OH- and NH-covered beta-phase Si3N4(0001) (6.0 and 6.0 per nm², respectively), Cl atom (bonded to B; accepting 2 H bonds from O) of intact adsorbed BCl3, surface coverage 0.67 nm⁻² | r2SCAN ΔSCF on r2SCAN+rVV10 geometries (remark: its lab check passed, but had no case like this; the surface is metastable, as it has a lower form; a bond of the surface opens) | EB(Cl 2p3/2) (adsorbate-free surface E_vac = 0, calibrated to one experimental line): 204.28 eV